[r2SCAN+rVV10] La2BaGe2S8 in Cc: gap slope with pressure = -32.9 meV/GPa, calculated gap slope with log volume = 1.35 eV, calculated least direct gap slope with log volume = 0.70 eV, hydrostatic bulk modulus = 41.1 GPa
[r²SCAN] Ca6Sn2Ge in P-62m: gap slope with pressure = -23.1 meV/GPa, calculated gap slope with log volume = 0.87 eV, calculated least direct gap slope with log volume = 1.40 eV, hydrostatic bulk modulus = 37.7 GPa
[r²SCAN] K2(HCO3)F·H2O in P21/m: gap slope with pressure = 156 meV/GPa, calculated gap slope with log volume = -4.29 eV, calculated least direct gap slope with log volume = -4.29 eV, hydrostatic bulk modulus = 27.5 GPa
[r2SCAN+rVV10] C8H8BiCl3N4 in P-1: gap slope with pressure = -124 meV/GPa, calculated gap slope with log volume = 1.75 eV, calculated least direct gap slope with log volume = 1.69 eV, hydrostatic bulk modulus = 14.2 GPa
[r2SCAN+rVV10] C26H20Eu2N4O18 in P-1: gap slope with pressure = 35.3 meV/GPa, calculated gap slope with log volume = -0.70 eV, calculated least direct gap slope with log volume = -0.55 eV, log moment slope with log volume = 0.02, hydrostatic bulk modulus = 19.8 GPa
[r2SCAN+U] manganese(II) pyrovanadate in P21/c: gap slope with pressure = -32.9 meV/GPa, calculated gap slope with log volume = 2.68 eV, calculated least direct gap slope with log volume = 2.77 eV, log moment slope with log volume = 0.06, hydrostatic bulk modulus = 81.5 GPa
[r²SCAN] RuScSr2O6 in C2/m: gap slope with pressure = -7.2 meV/GPa, calculated gap slope with log volume = 1.18 eV, calculated least direct gap slope with log volume = 0.75 eV, log moment slope with log volume = 0.15, hydrostatic bulk modulus = 165 GPa
[r2SCAN+rVV10] Nb3SBr7 in P3m1: gap slope with pressure = 2.9 meV/GPa, calculated gap slope with log volume = -0.08 eV, calculated least direct gap slope with log volume = -0.15 eV, hydrostatic bulk modulus = 28.2 GPa